HSE06 hybrid DFT gives hexagonal ordered Ba0.5Ca0.5Si2 (P6/mmm, no. 191) ((1,1) superlattice) a density of states within about 0.4 eV of the Fermi energy of 0.396 states/eV per atom.
r2SCAN meta-GGA gives hexagonal ordered Hf0.5Zr0.5B2 (P6/mmm, no. 191) ((1,1) superlattice) a heat of formation of -1.07 eV per atom.